DFT results

TaSe2H (R3m)
functional: LAK
conduction-band effective mass: 0.57 m_e

La2CoAlO6 (R-3)
functional: r²SCAN
conduction-band effective mass: 1.31 m_e

AgGaP2S6 (C2), 2D sheet, 1-layer-thick film
functional: rVV10
conduction-band effective mass: 0.39 m_e

Sc4Te3SeCl4 (Fmm2)
functional: LDA
conduction-band effective mass: 1.37 m_e

ordered PbSn2ZnSe0.5S3.5 (P1)
functional: BEEF-vdW
conduction-band effective mass: 0.29 m_e

KLiZnTe2 (C2/m)
functional: LDA
conduction-band effective mass: 0.16 m_e

CsKTe3 (Cmc21)
functional: MS2
conduction-band effective mass: 0.45 m_e

HfNiSi (R-3m)
functional: r²SCAN
remark: doubtful: the gap is so narrow that the bands may be inverted
conduction-band effective mass: 3.20 m_e

SrMg2F6 (P-31m)
functional: r²SCAN
conduction-band effective mass: 0.54 m_e

Cd3Mg2ZnSe5Te (Cm)
functional: r²SCAN
conduction-band effective mass: 0.14 m_e

ordered BaS0.8Te0.2 (I4/m)
functional: r²SCAN
remark: doubtful
conduction-band effective mass: 0.44 m_e

ordered GeS0.2Se0.6Te0.2 (R3m)
functional: r²SCAN
conduction-band effective mass: 0.25 m_e